formula & space group & method & mean electron effective mass [m_e] \\
\hline
rhombohedral InGaB2O6 & R-3 & r2SCAN+rVV10 & 0.50 \\
monoclinic Pb2CdP2O8 & C2/c & r2SCAN+rVV10 & 1.79 \\
triclinic LiAsClF5 & P1 & r2SCAN+rVV10 & 1.17 \\
trigonal Cd2HgF6 & P-3m1 & r2SCAN+rVV10 & 0.43 \\
orthorhombic CuLaPbS3 & Pnma & r2SCAN+rVV10 & 0.42 \\
monoclinic Cd2HgCl6 & C2/m & r2SCAN+D4 & 0.54 \\
monoclinic Sn2NaO2F5 & C2/m & r2SCAN+rVV10 & 0.55 \\
InCl3 & C2/m & r2SCAN+rVV10 & 0.56 \\
PbCd2F6 & P-31m & r2SCAN+rVV10 & 0.69 \\
orthorhombic BiCl3 & Cmcm & r2SCAN+rVV10 & 0.56 \\
trigonal MgBiLiCl6 & P312 & r2SCAN+rVV10 & 1.53 \\
SbO(AsO4) & P212121 & r2SCAN+rVV10 & 0.44 \\
rhombohedral KIF6 & R-3 & r²SCAN & 4.61 \\
AlSbO4 & R32 & r2SCAN+rVV10 & 0.72 \\
LiInGeO4 & P4122 & r2SCAN+rVV10 & 0.34 \\
rhombohedral TlSbF6 & R-3 & r2SCAN+rVV10 & 1.05 \\
monoclinic IF5 & Cm & r²SCAN & 6.11 \\
tetragonal InAsO4 & I41/a & r2SCAN+rVV10 & 0.24 \\
cubic AlPb2SbO6 & Fm-3m & r2SCAN+rVV10 & 0.37 \\
SrSn2Br6 & C2/m & r²SCAN & 0.63 \\
rhombohedral PbNa2F6 & R-3 & r2SCAN+rVV10 & 1.01 \\
trigonal PbI2O6 & P-3 & r2SCAN+rVV10 & 1.06 \\
vacancy-ordered double perovskite SnCs2Br6 & - & r²SCAN & 0.39 \\
rhombohedral Cd2SrBr6 & R-3 & r²SCAN & 0.38 \\